First-principles data

We ran rev-vdW-DF2 on the reaction Al(CH3CH(CH2)CH3)* + H* → Al* + CH3CH(CH3)CH3* on Al-terminated Al3Ta(110) (remark: this method puts whole depositions too far uphill) and found that its energy change of the surface reaction, each species adsorbed on its own is -0.65 eV.
We ran optB88-vdW//rev-vdW-DF2 on Ti(N(CH3)2)Cl2 adsorbed on Si-terminated C54-TiSi2(111) precovered with 17.6 Si per nm² (surface cell area 1.36 nm²) (remark: the same calculation in rev-vdW-DF2 missed its lab check on clean surfaces; the surface itself rearranges; the layer rearranges into a lower form than its reference; the layer has a lower arrangement that the search missed; the search may have missed a lower arrangement of the layer) and found that its E_f [Ti(s)/CH4(g)/NH3(g)/HCl(g)/H2(g) references] is -3.29 eV and its ΔΔE_ads vs. clean surface (positive = weaker binding) is -0.33 eV.
When the point defect Mo_i in monoclinic HfO2 in P21/c (μi = μi(pure element) for every species) is calculated with HSE06 (remark: a lower state may be missing; a hybrid suits this metal reservoir poorly; not checked against measurements), the E_form (EF at midgap) is 4.07 eV, the favoured charge state with the Fermi energy at the middle of the band gap is 2 e, the charge-state +5 formation energy (EF at the VB maximum) is -7.53 eV, the charge-state +4 formation energy (EF at the VB maximum) is -6.22 eV, the charge-state +3 formation energy (EF at the VB maximum) is -4.31 eV and the charge-state +2 formation energy (EF at the VB maximum) is -1.61 eV.
We ran r2SCAN+rVV10 on an unsupported 3-cation-layer Hf0.5Zr0.5O2 (111) slab cleaved from the monoclinic P21/c phase (Hf and Zr occupying alternate planes, relaxed in-plane cell vectors, as-cleaved areas used, adsorbate-free) (remark: the same calculation in HSE06 missed its lab check; the k-mesh can miss a band edge) and found that its ionisation energy from the bulk band edge (mean of both faces) is 7.29 eV.
When nitrogen-doped 4H-SiC (P6_3mc) containing 3.0×10²¹ cm⁻³ of substitutional N_C (6.25% of that sublattice) (r2SCAN cell dimensions of the dopant-free crystal, periodic neutral dopants, k site 4-fold coordinated by Si, local point group 3m, spin-orbit effects excluded) is calculated with TASK on r2SCAN geometries (remark: not checked against measurements; another form is close in energy, and other methods may prefer it), the free-electron count per dopant is 1.
When SiHMe3 adsorbed on dried amorphous SiO2, with strained, exposed Si and 1.4 free OH per nm² (molecular adsorption, coverage 0.69 nm⁻²) is calculated with ωB97M-V//r2SCAN+rVV10 (remark: the same calculation in r2SCAN+rVV10 missed its lab check; one small patch, and a learned potential made the glass; the surface is metastable, as it has a lower form; at best metastable, as a reacted form is lower in r2SCAN+rVV10), the adsorption energy, negative when adsorption is favourable is -0.56 eV.
We ran rev-vdW-DF2 on r2SCAN+rVV10 geometries on one Ag atom on free-standing graphene with a six-atom hole (one ring) whose 6 rim atoms each carry one H (remark: not checked against measurements) and found that its energy barrier for passing through the monolayer from the landing site is 1.32 eV.
When the gas-phase dissociation AlH2(iPr) → AlH(iPr) + H is calculated with CCSD(T)//ωB97X-D3(BJ) (remark: not checked against measurements), the BDE at 0 K is 3.58 eV.
We ran B2GP-PLYP-D3(BJ)//ωB97X-D3(BJ) on the gas-phase dissociative electron attachment e⁻ + MoCl3(OMe) → MoCl2(OMe) + Cl⁻ (remark: not checked against measurements) and found that its thermochemical threshold at 0 K is -0.05 eV.
When gaseous GeH2Et2 (name: diethylgermane) is calculated with ωB97X-D3(BJ), the net Hirshfeld charge on the Ge atom is 0.31 e, the partial charge (Hirshfeld) per terminal H on the central Ge is -0.08 e and the Hirshfeld charge of each ethyl fragment is -0.07 e.
We ran PBE0-D3(BJ)//ωB97X-D3(BJ) on the gas-phase reaction HN(CH3)2 + Si(O)(OSiH3)2 → Si(OH)(OSiH3)2(N(CH3)2) (second reactant: a molecular model of a silanone, which is an Si=O; surface modeled: silica) (remark: not checked against measurements) and found that its enthalpy change of the reaction at 298 K is -261.5 kJ mol⁻¹.
We ran optB88-vdW//rev-vdW-DF2 on the surface reaction Al(CH2CHCH2)Cl2_ads → Al(CH2CHCH2)Cl_ads + Cl_ads on IrAl(110), Al/Ir termination (remark: this method puts whole depositions too far uphill) and found that its energy change of the surface reaction, each species adsorbed on its own is 0.11 eV.
We ran r2SCAN on Mg-Ti co-doped wurtzite AlN with 16.7% Mg and 16.7% Ti on the cation sites (single-domain (0001) epitaxial film, +3% biaxial strain, alloy modeled by one Al32Mg8Ti8N48 SQS) (remark: not checked against measurements) and found that its piezoelectric modulus e31 is -0.43 C/m2, its piezoelectric modulus e15 is -0.03 C/m2 and its effective thin-film piezoelectric coefficient e31,f is -2.57 C/m2.
We ran LAK + Boltzmann transport with a constant mean free path on Sc2Pt intermetallic in Pnma (r²SCAN geometry, b < a < c setting) (remark: the same calculation in r2SCAN missed its lab check; so anisotropic that a polycrystal's value can lie far from the mean) and found that its single-band carrier concentration at 295 K from the absolute value of the mean RH is 12.4 ×10²² cm⁻³ and its Hall mobility at 295 K normalized to a 1 nm mean free path is 0.226 cm² V⁻¹ s⁻¹.
When hydrolysis of the Si–Si bond in the SiGe cluster model SiH(GeH3)(SiH3)-SiH3 in aqueous solution (direct mechanism in pure water, no adduct, 3 extra explicit H2O) is calculated with LC-ωPBE-D3(BJ)/SMD//B3LYP-D4 (remark: this method missed its lab check), the Gibbs energy change ΔG for forming the prereaction complex from the separated reactants at 25 °C is 20.5 kJ mol⁻¹, the free energy of activation (ΔG‡) measured from the separate reactants for Si-Si bond rupture accompanied by Si-O bond formation and 4 hydrogen transfers at 25 °C is 152.6 kJ mol⁻¹ and the ΔG of the product complex vs. separated reactants (25 °C) is -24.1 kJ mol⁻¹.
When an In atom (bonded to 5 O; 3.52 Å from the defect) at interstitial H (charge -1; as H on metal; nearest metals Zn at 1.6 Å, Zn at 2.6 Å, Ga at 2.7 Å, Zn at 3.1 Å and In at 3.1 Å) in low-density non-crystalline InGaZnO4 (mass density 5.24 g/cm³) is calculated with LAK on r2SCAN geometries (remark: such values missed their lab check, which had only other elements; a learned potential made the glass; usually not the lowest form at this charge), the ¹¹⁵In NQCC (C_Q) is 204 MHz.
When Sb dopant on the Si lattice site at the positive (interstitial) Frank partial in Si in Fd-3m (Burgers vector 1/3⟨111⟩, line along ⟨110⟩, fault plane (111), core structure: 5/7 ring, with every atom fourfold, one defect per 15.4 Å of line) is calculated with r2SCAN (remark: this method missed its lab check), the defect–dislocation interaction energy at defect charge q = +1, with attraction counted as positive is 0.50 eV.
When one N2 molecule in glassy Al2SiO5 (bottleneck of one cell, ring = 4 Al + 2 Si + 6 O, d(bottleneck center–nearest atom) = 1.57 Å in the unperturbed host, guest–host d_min = 2.40 Å for N···O) is calculated with PBE0-D3(BJ) on r2SCAN+rVV10 geometries (remark: not checked against measurements; a learned potential made the glass; bonds of the glass change; a lower path may be missing), the percolation barrier for permeation through the glass, measured from the free gas is 3.21 eV and the activation energy for diffusion, from the most stable site to the top of the easiest path through the glass is 3.08 eV.
When the reaction O(surface) + 2 HCl(g) → 2 Cl(surface) + H2O(g) on initially clean α-Al2O3(0001) surface with 2.9 O atoms per nm² each replaced by 2 Cl (1.37 nm² surface cell) is calculated with (RPA+rSE)@PBEsol//r2SCAN+rVV10 (remark: not checked against measurements), the mean ΔE_rxn from zero up to this coverage is -1.27 eV.
When the reaction Ru(EtCp)* + H2 → RuH* + EtCpH on hydroxylated monoclinic ZrO2(-111), with 4.5 bridging OH per nm², carrying the product of O-H* + Ru(EtCp)2 → O-Ru(EtCp)* + EtCpH (1.33 nm² supercell) is calculated with ωB97M-V//r2SCAN+rVV10 (remark: not checked against measurements; a lower path may exist; the precursor's own reaction is doubtful), the surface reaction barrier starting from the adsorbed state is 1.49 eV and the transition-state energy relative to the separated reactants is 1.27 eV.
When Pd segregant at the N-terminated Cu(111)/TiN(111) coincidence interface (substituting for Cu 0.8 Å from the interface plane, one solute atom per 0.66 nm², matched at 4:3 surface cells, rotated by 30°, TiN strained by -2.4% and -2.4%) is calculated with r2SCAN (remark: not checked against measurements; an idealized interface, with no sites tried inside the TiN), the E_seg relative to a substitutional site in bulk Cu (negative if bound) is 0.45 eV.
We ran harmonic transition-state theory on RPBE//rev-vdW-DF2 on the reaction C2H6* → 2 CH3* on Si-terminated MnP-type RhSi(011) (axes b < a < c) (remark: the reactant is unbound in this method, so this means little) and found that its log10 of the forward rate constant in s⁻¹ at 200 °C is -9.5, its log10 of the forward rate constant in s⁻¹ at 300 °C is -5.5 and its log10 of the forward rate constant in s⁻¹ at 400 °C is -2.8.
We ran rev-vdW-DF2 on surface-bound CH3Br on silicon-terminated tetragonal MoSi2(112) and found that its shortest interfacial Br–Si bond, adsorbate Br to surface Si is 2.88 angstrom, its longest carbon-hydrogen bond length in the adsorbate is 1.10 angstrom and its intramolecular C–Br bond length of the adsorbed species is 1.97 angstrom.
We ran transition-state theory on r2SCAN+rVV10 on a lone Ir adatom at an A-type step edge on the Ir(111) surface (remark: this method missed its lab check on barriers) and found that its per-path rate constant for adatom hopping on the terrace at 25 °C is 1.8e+06 s⁻¹, its per-path rate constant for adatom hopping on the terrace at 100 °C is 3.2e+07 s⁻¹, its per-path rate constant for adatom hopping on the terrace at 250 °C is 8.1e+08 s⁻¹ and its per-path rate constant for adatom hopping on the terrace at 400 °C is 4.9e+09 s⁻¹.